Calculated properties

At the DFT-r2SCAN level, a (100)-oriented YRh2Si2 surface (#139) (t_film = 4.0 Å) shows a surface energy γ of 2.04 J m⁻².